Task: estimate the PBEsol result for L12 Ag3Mg (space group #221).
Answer: phonon-limited resistivity at 300 K along the best direction 2.96 μΩ cm, ratio of the highest to the lowest resistivity by direction 1.00, phonon-limited resistivity at 77 K by Ziman's formula 0.56 μΩ cm, rise of the phonon-limited resistivity with temperature at 300 K 0.35 % per K, Drude lifetime of the electrons at 300 K 22.0 fs and plasma energy in PBEsol 8.67 eV

Q: What does PBEsol give for YKGe4 (space group #164)?
A: The phonon-limited resistivity at 300 K along the best direction is 34.72 μΩ cm, the ratio of the highest to the lowest resistivity by direction is 4.36, the phonon-limited resistivity at 77 K by Ziman's formula is 8.25 μΩ cm, the rise of the phonon-limited resistivity with temperature at 300 K is 0.36 % per K, the Drude lifetime of the electrons at 300 K is 22.6 fs and the plasma energy in PBEsol is 2.15 eV.

Q: What does PBEsol give for TaScC2 (space group #123)?
A: The phonon-limited resistivity at 300 K along the best direction is 20.80 μΩ cm, the ratio of the highest to the lowest resistivity by direction is 1.02 and the resistivity at 300 K of a square wire 8 nm wide is 43.1 μΩ cm.

Q: What does PBEsol give for Rh2YbSi2 (space group #139)?
A: The phonon-limited resistivity at 300 K along the best direction is 5.99 μΩ cm, the ratio of the highest to the lowest resistivity by direction is 1.93, the phonon-limited resistivity at 77 K by Ziman's formula is 1.17 μΩ cm, the rise of the phonon-limited resistivity with temperature at 300 K is 0.39 % per K, the Drude lifetime of the electrons at 300 K is 33.8 fs and the plasma energy in PBEsol is 4.05 eV.

Q: What does r2SCAN give for HfZr2CdB4 (space group P-6m2)?
A: The phonon-limited resistivity at 300 K along the best direction is 18.58 μΩ cm, the ratio of the highest to the lowest resistivity by direction is 8.30, the phonon-limited resistivity at 77 K by Ziman's formula in r2SCAN is 4.03 μΩ cm, the rise of the phonon-limited resistivity with temperature at 300 K in r2SCAN is 0.384 % per K, the Drude lifetime of the electrons at 300 K in r2SCAN is 12.0 fs and the plasma energy in r2SCAN is 3.93 eV.

Task: estimate the PBEsol result for AuZrHf (space group #107).
Answer: phonon-limited resistivity at 300 K along the best direction 26.71 μΩ cm, ratio of the highest to the lowest resistivity by direction 1.11, phonon-limited resistivity at 77 K by Ziman's formula 6.31 μΩ cm, rise of the phonon-limited resistivity with temperature at 300 K 0.34 % per K, Drude lifetime of the electrons at 300 K 12.4 fs and plasma energy in PBEsol 3.71 eV

Q: What does PBEsol give for ordered Hf0.5Ti0.5Ir3 (space group #123)?
A: The phonon-limited resistivity at 300 K along the best direction is 12.03 μΩ cm, the ratio of the highest to the lowest resistivity by direction is 1.12 and the resistivity at 300 K of a square wire 8 nm wide is 22.8 μΩ cm.

Q: What does PBEsol give for Rh3LaC (space group #221)?
A: The phonon-limited resistivity at 300 K along the best direction is 27.27 μΩ cm, the ratio of the highest to the lowest resistivity by direction is 1.00 and the resistivity at 300 K of a square wire 8 nm wide is 101.8 μΩ cm.

Q: What does r2SCAN give for ordered ZrSb0.5P0.5 (space group #194)?
A: The phonon-limited resistivity at 300 K along the best direction is 29.23 μΩ cm.

Q: What does r2SCAN give for CuZrSi2 (space group #129)?
A: The phonon-limited resistivity at 300 K along the best direction is 19.23 μΩ cm, the ratio of the highest to the lowest resistivity by direction is 1.87, the phonon-limited resistivity at 77 K by Ziman's formula in r2SCAN is 2.14 μΩ cm, the rise of the phonon-limited resistivity with temperature at 300 K in r2SCAN is 0.40 % per K, the Drude lifetime of the electrons at 300 K in r2SCAN is 11.7 fs and the plasma energy in r2SCAN is 4.29 eV.

Task: estimate the r2SCAN result for PdLi2H2 (space group #139).
Answer: phonon-limited resistivity at 300 K along the best direction 7.42 μΩ cm, ratio of the highest to the lowest resistivity by direction 18.30, phonon-limited resistivity at 77 K by Ziman's formula in r2SCAN 0.79 μΩ cm, rise of the phonon-limited resistivity with temperature at 300 K in r2SCAN 0.559 % per K, Drude lifetime of the electrons at 300 K in r2SCAN 42.7 fs and plasma energy in r2SCAN 3.25 eV

Task: estimate the r2SCAN result for SnCuY (space group #186).
Answer: phonon-limited resistivity at 300 K along the best direction 19.54 μΩ cm, ratio of the highest to the lowest resistivity by direction 3.01, phonon-limited resistivity at 77 K by Ziman's formula in r2SCAN 4.24 μΩ cm, rise of the phonon-limited resistivity with temperature at 300 K in r2SCAN 0.356 % per K, Drude lifetime of the electrons at 300 K in r2SCAN 52.2 fs and plasma energy in r2SCAN 1.93 eV

Q: What does PBEsol give for PbPdK (space group #11)?
A: The phonon-limited resistivity at 300 K along the best direction is 28.55 μΩ cm, the ratio of the highest to the lowest resistivity by direction is 37.11, the phonon-limited resistivity at 77 K by Ziman's formula is 13.69 μΩ cm, the rise of the phonon-limited resistivity with temperature at 300 K is 0.337 % per K, the Drude lifetime of the electrons at 300 K is 9.3 fs and the plasma energy in PBEsol is 3.02 eV.

Q: What does PBEsol give for Ti2AlN (space group P63/mmc)?
A: The phonon-limited resistivity at 300 K along the best direction is 16.46 μΩ cm, the ratio of the highest to the lowest resistivity by direction is 1.37, the phonon-limited resistivity at 77 K by Ziman's formula is 0.99 μΩ cm, the rise of the phonon-limited resistivity with temperature at 300 K is 0.46 % per K, the Drude lifetime of the electrons at 300 K is 19.1 fs and the plasma energy in PBEsol is 3.77 eV.

Q: What does PBEsol give for Be2CuNi2Si (space group #164)?
A: The phonon-limited resistivity at 300 K along the best direction is 7.91 μΩ cm, the ratio of the highest to the lowest resistivity by direction is 1.43, the phonon-limited resistivity at 77 K by Ziman's formula is 1.07 μΩ cm, the rise of the phonon-limited resistivity with temperature at 300 K is 0.40 % per K, the Drude lifetime of the electrons at 300 K is 11.5 fs and the plasma energy in PBEsol is 6.97 eV.

Task: estimate the r2SCAN result for OsLaN2 (space group #123).
Answer: phonon-limited resistivity at 300 K along the best direction 8.87 μΩ cm, ratio of the highest to the lowest resistivity by direction 5.06, phonon-limited resistivity at 77 K by Ziman's formula in r2SCAN 1.90 μΩ cm, rise of the phonon-limited resistivity with temperature at 300 K in r2SCAN 0.395 % per K, Drude lifetime of the electrons at 300 K in r2SCAN 10.2 fs and plasma energy in r2SCAN 6.30 eV

Task: estimate the PBEsol result for CuSrSbF (space group #129).
Answer: phonon-limited resistivity at 300 K along the best direction 26.31 μΩ cm, ratio of the highest to the lowest resistivity by direction 147.28, phonon-limited resistivity at 77 K by Ziman's formula 8.62 μΩ cm, rise of the phonon-limited resistivity with temperature at 300 K 0.34 % per K, Drude lifetime of the electrons at 300 K 8.9 fs and plasma energy in PBEsol 3.74 eV

Q: What does r2SCAN give for NiAs-type TiSb?
A: The phonon-limited resistivity at 300 K along the best direction is 17.76 μΩ cm.

Task: estimate the PBEsol result for Ga2Sr2I (space group #194).
Answer: phonon-limited resistivity at 300 K along the best direction 69.53 μΩ cm, ratio of the highest to the lowest resistivity by direction 5.22, phonon-limited resistivity at 77 K by Ziman's formula 19.80 μΩ cm, rise of the phonon-limited resistivity with temperature at 300 K 0.34 % per K, Drude lifetime of the electrons at 300 K 12.2 fs and plasma energy in PBEsol 2.05 eV

Task: estimate the r2SCAN result for Sn2Pt3Li (space group #191).
Answer: phonon-limited resistivity at 300 K along the best direction 3.94 μΩ cm, ratio of the highest to the lowest resistivity by direction 7.00, phonon-limited resistivity at 77 K by Ziman's formula in r2SCAN 1.86 μΩ cm, rise of the phonon-limited resistivity with temperature at 300 K in r2SCAN 0.35 % per K, Drude lifetime of the electrons at 300 K in r2SCAN 16.7 fs and plasma energy in r2SCAN 5.65 eV

Task: estimate the PBEsol result for SrNi2Ge (space group P63/mmc).
Answer: phonon-limited resistivity at 300 K along the best direction 7.71 μΩ cm, ratio of the highest to the lowest resistivity by direction 13.67, phonon-limited resistivity at 77 K by Ziman's formula 1.94 μΩ cm, rise of the phonon-limited resistivity with temperature at 300 K 0.36 % per K, Drude lifetime of the electrons at 300 K 15.2 fs and plasma energy in PBEsol 5.37 eV

Q: What does PBEsol give for Sn2Ir2La (space group #139)?
A: The phonon-limited resistivity at 300 K along the best direction is 18.69 μΩ cm, the ratio of the highest to the lowest resistivity by direction is 3.10 and the resistivity at 300 K of a square wire 8 nm wide is 28.5 μΩ cm.

Task: estimate the PBEsol result for ZrScN2 (space group #123).
Answer: phonon-limited resistivity at 300 K along the best direction 9.33 μΩ cm, ratio of the highest to the lowest resistivity by direction 1.07 and resistivity at 300 K of a square wire 8 nm wide 18.3 μΩ cm

Q: What does PBEsol give for ZnAu2Pd (space group #123)?
A: The phonon-limited resistivity at 300 K along the best direction is 6.99 μΩ cm, the ratio of the highest to the lowest resistivity by direction is 1.97, the phonon-limited resistivity at 77 K by Ziman's formula is 1.73 μΩ cm, the rise of the phonon-limited resistivity with temperature at 300 K is 0.34 % per K, the Drude lifetime of the electrons at 300 K is 27.6 fs and the plasma energy in PBEsol is 4.60 eV.

Task: estimate the PBEsol result for Ni2La2I (space group #11).
Answer: phonon-limited resistivity at 300 K along the best direction 91.74 μΩ cm, ratio of the highest to the lowest resistivity by direction 2.73, phonon-limited resistivity at 77 K by Ziman's formula 24.70 μΩ cm, rise of the phonon-limited resistivity with temperature at 300 K 0.346 % per K, Drude lifetime of the electrons at 300 K 10.1 fs and plasma energy in PBEsol 2.02 eV

Task: estimate the PBEsol result for Ni2CaGe2 (space group #139).
Answer: phonon-limited resistivity at 300 K along the best direction 15.68 μΩ cm, ratio of the highest to the lowest resistivity by direction 1.19, phonon-limited resistivity at 77 K by Ziman's formula 3.16 μΩ cm, rise of the phonon-limited resistivity with temperature at 300 K 0.36 % per K, Drude lifetime of the electrons at 300 K 9.9 fs and plasma energy in PBEsol 5.30 eV

Task: estimate the PBEsol result for Sc3PbN (space group Pm-3m).
Answer: phonon-limited resistivity at 300 K along the best direction 35.11 μΩ cm, ratio of the highest to the lowest resistivity by direction 1.00 and resistivity at 300 K of a square wire 8 nm wide 54.5 μΩ cm

Q: What does PBEsol give for Ca3NaN (space group #160)?
A: The phonon-limited resistivity at 300 K along the best direction is 7.42 μΩ cm, the ratio of the highest to the lowest resistivity by direction is 26.71, the phonon-limited resistivity at 77 K by Ziman's formula is 1.75 μΩ cm, the rise of the phonon-limited resistivity with temperature at 300 K is 0.37 % per K, the Drude lifetime of the electrons at 300 K is 50.7 fs and the plasma energy in PBEsol is 2.97 eV.

Task: estimate the PBEsol result for AlNi2Si (space group #123).
Answer: phonon-limited resistivity at 300 K along the best direction 7.59 μΩ cm, ratio of the highest to the lowest resistivity by direction 1.22, phonon-limited resistivity at 77 K by Ziman's formula 1.15 μΩ cm, rise of the phonon-limited resistivity with temperature at 300 K 0.37 % per K, Drude lifetime of the electrons at 300 K 15.8 fs and plasma energy in PBEsol 6.19 eV

Task: estimate the PBEsol result for ScSiS (space group #129).
Answer: phonon-limited resistivity at 300 K along the best direction 10.24 μΩ cm, ratio of the highest to the lowest resistivity by direction 20.36, phonon-limited resistivity at 77 K by Ziman's formula 1.23 μΩ cm, rise of the phonon-limited resistivity with temperature at 300 K 0.41 % per K, Drude lifetime of the electrons at 300 K 11.5 fs and plasma energy in PBEsol 5.33 eV

Q: What does PBEsol give for TiAl3-type Pd3In (space group I4/mmm)?
A: The phonon-limited resistivity at 300 K along the best direction is 3.88 μΩ cm, the ratio of the highest to the lowest resistivity by direction is 1.36, the phonon-limited resistivity at 77 K by Ziman's formula is 0.83 μΩ cm, the rise of the phonon-limited resistivity with temperature at 300 K is 0.353 % per K, the Drude lifetime of the electrons at 300 K is 31.9 fs and the plasma energy in PBEsol is 5.70 eV.

Q: What does PBEsol give for RbIr4Si3 (space group P4/mmm)?
A: The phonon-limited resistivity at 300 K along the best direction is 9.33 μΩ cm, the ratio of the highest to the lowest resistivity by direction is 5.42, the phonon-limited resistivity at 77 K by Ziman's formula is 2.15 μΩ cm, the rise of the phonon-limited resistivity with temperature at 300 K is 0.37 % per K, the Drude lifetime of the electrons at 300 K is 23.6 fs and the plasma energy in PBEsol is 4.02 eV.